With ωB97X-D3(BJ), we obtain for gaseous CF3CHFCHF2 (name: 1,1,1,2,3,3-hexafluoropropane) a minimum C-F bond length of 1.342 Å, a largest bond distance r(C–F) of 1.373 Å, a distance between bonded carbon and hydrogen atoms of 1.094 Å, a shortest C–C bond length of 1.528 Å and a C-C bond length (max.) of 1.533 Å.
Calculations on gaseous i-C3F7⁻ (singlet, anion of: heptafluoroisopropyl radical) with ωB97X-D3(BJ) yield a minimum C-F bond length of 1.356 Å, a largest bond distance r(C–F) of 1.427 Å and a distance between bonded carbon atoms of 1.471 Å.
Calculations on gaseous CF3CH2CHF2⁺ (doublet, cation of: 1,1,1,3,3-pentafluoropropane) with ωB97X-D3(BJ) (remark: the ion is at best metastable) yield a minimum C-F bond length of 1.278 Å, a largest bond distance r(C–F) of 1.333 Å, a minimum C-H bond length of 1.090 Å, a largest bond distance r(C–H) of 1.104 Å, a shortest C–C bond length of 1.528 Å and a C-C bond length (max.) of 1.896 Å.
Calculations on gaseous 2-C5F8⁺ (doublet, cation of: octafluoro-2-pentyne) with ωB97X-D3(BJ) yield a minimum C-F bond length of 1.284 Å, a largest bond distance r(C–F) of 1.331 Å, a shortest C–C bond length of 1.214 Å and a C-C bond length (max.) of 2.127 Å.
With ωB97X-D3(BJ), we obtain for gaseous CHF2CF2⁺ (singlet, cation of: 1,1,2,2-tetrafluoroethyl radical) a minimum C-F bond length of 1.238 Å, a largest bond distance r(C–F) of 1.326 Å, a C–C distance of 1.564 Å and a distance between bonded carbon and hydrogen atoms of 1.102 Å.
With ωB97X-D3(BJ), we obtain for gaseous CF3CH=CHF⁺ (doublet, cation of: (E)-1,3,3,3-tetrafluoropropene) a minimum C-F bond length of 1.267 Å, a largest bond distance r(C–F) of 1.324 Å, a distance between bonded carbon and hydrogen atoms of 1.091 Å, a shortest C–C bond length of 1.409 Å and a C-C bond length (max.) of 1.527 Å.
With ωB97X-D3(BJ), we obtain for gaseous CF3OCHF2 (name: difluoromethyl trifluoromethyl ether) a minimum C-F bond length of 1.321 Å, a largest bond distance r(C–F) of 1.338 Å, a distance between bonded carbon and hydrogen atoms of 1.093 Å, a minimum C-O bond length of 1.360 Å and a largest bond distance r(C–O) of 1.393 Å.
With ωB97X-D3(BJ), we obtain for gaseous CF3CHF⁻ (singlet, anion of: 1,2,2,2-tetrafluoroethyl radical) a minimum C-F bond length of 1.371 Å, a largest bond distance r(C–F) of 1.455 Å, a C–C distance of 1.466 Å and a distance between bonded carbon and hydrogen atoms of 1.099 Å.
Calculations on gaseous c-C4F6 (name: hexafluorocyclobutene) with ωB97X-D3(BJ) yield a minimum C-F bond length of 1.309 Å, a largest bond distance r(C–F) of 1.346 Å, a shortest C–C bond length of 1.334 Å and a C-C bond length (max.) of 1.571 Å.
With ωB97X-D3(BJ), we obtain for gaseous CH2FCHF2 (name: 1,1,2-trifluoroethane) a minimum C-F bond length of 1.364 Å, a largest bond distance r(C–F) of 1.381 Å, a distance between bonded carbon and hydrogen atoms of 1.093 Å and a C–C distance of 1.515 Å.